Q: What does SCAN+rVV10 give for Ir<sub>4</sub>As<sub>4</sub>Se<sub>3</sub>S (R3, rhombohedral)?
A: The average volume per atom is 16.9 Å³ per atom.

Task: estimate the GAM result for CsCo2P2 (I4/mmm) (-1.6% uniaxial strain along [001]).
Answer: average volume per atom 20.2 Å³ per atom